DFT-r2SCAN predicts that a (001)-oriented monoclinic Co<sub>2</sub>PtNi<sub>2</sub> surface (C2/m, No. 12) (t<sub>film</sub> = 12.1 Å) has a calculated energy band gap of 0.0 eV. DFT-PBEsol gives tetragonal Ti<sub>2</sub>TaVN<sub>2</sub> (P4mm, No. 99) a calculated energy band gap of 0.0 eV. DFT-HSE06 gives monoclinic MoAlCu<sub>4</sub> (C2, No. 5) a calculated energy band gap of 0.0 eV. DFT-HSE06 gives the (010) surface of Ag2HgGeSSe3 (Cm) (12.4 Å film) a calculated energy band gap of 1.5 eV. DFT-HSE06 predicts that tetragonal UNCl (P4/nmm, No. 129) (remark: doubtful) has a calculated energy band gap of 0.7 eV. DFT-HSE06 gives the (010) surface of Au4Cu5Zn (C2/m) (5.8 Å film) a calculated energy band gap of 0.0 eV. DFT-HSE06 gives a (11-20)-oriented hexagonal BaSrAu<sub>4</sub> surface (P6/mmm, No. 191) (t<sub>film</sub> = 9.5 Å) a calculated energy band gap of 0.0 eV. DFT-HSE06 predicts that hexagonal KBaSb (P6<sub>3</sub>/mmc, No. 194) has a calculated energy band gap of 0.8 eV. DFT-r2SCAN gives a (11-20)-oriented trigonal Cs<sub>3</sub>F<sub>2</sub>Cl surface (P-3m1, No. 164) (t<sub>film</sub> = 11.0 Å) a calculated energy band gap of 4.8 eV. HSEsol gives tetragonal AgSbHF<sub>5</sub> (I4mm, No. 107) a calculated energy band gap of 3.3 eV. optB88-vdW predicts that the (010) surface of Ca3Zn2Ge4 (C2/m) (6.3 Å film) has a calculated energy band gap of 0.0 eV. GLLB-SC predicts that SrMg5SeS5 (P1) has a calculated energy band gap of 5.5 eV.